Simulation summary

We ran PBE0-D3(BJ)//ωB97X-D3(BJ) on the gas-phase ion-pair formation e⁻ + AlMe(tBu) → AlMe⁺ + tBu⁻ + e⁻ (remark: not checked against measurements) and found that its Eth (thermochemical, 0 K) is 9.24 eV.
When the gas-phase dissociative ionization e⁻ + Ti(C5Me5) → Ti + C5Me5⁺ + 2 e⁻ is calculated with PBE0-D3(BJ)//ωB97X-D3(BJ) (remark: not checked against measurements; a ground state's spin is unsure), the Eth (thermochemical, 0 K) is 10.26 eV.
We ran r2SCAN-D4//ωB97X-D3(BJ) on the OH⁻ + CrO2(OH) fragmentation channel in DEA to gaseous CrO2(OH)2 (remark: not checked against measurements; the double hybrid and the other functionals disagree) and found that its Eth (thermochemical, 0 K) is 2.18 eV.
We ran PBE0-D3(BJ)//ωB97X-D3(BJ) on the gas-phase dissociative electron attachment e⁻ + WO2Me → WO2⁻ + CH3 (remark: not checked against measurements) and found that its Eth (thermochemical, 0 K) is 1.34 eV.
We ran CCSD(T)//ωB97X-D3(BJ) on the gas-phase electron–NFBr2 collision process yielding the NFBr⁺ fragment ion, a neutral Br atom and 2 free electrons (remark: not checked against measurements) and found that its Eth (thermochemical, 0 K) is 11.46 eV.
When the gas-phase electron–AsH2Cl collision process yielding the AsH2⁺ fragment ion, a neutral Cl atom and 2 free electrons is calculated with B2GP-PLYP-D3(BJ)//ωB97X-D3(BJ) (remark: not checked against measurements), the Eth (thermochemical, 0 K) is 12.41 eV.
We ran B2GP-PLYP-D3(BJ)//ωB97X-D3(BJ) on the gas-phase ion-pair formation e⁻ + La(iPrCp)3 → La(iPrCp)2⁺ (rearranged) + iPrCp⁻ + e⁻ (remark: not checked against measurements) and found that its Eth (thermochemical, 0 K) is 6.84 eV.
We ran r2SCAN-D4//ωB97X-D3(BJ) on the gas-phase ion-pair formation e⁻ + Y(NH2) → Y⁺ + NH2⁻ + e⁻ (remark: not checked against measurements; a ground state's spin is unsure) and found that its Eth (thermochemical, 0 K) is 9.55 eV.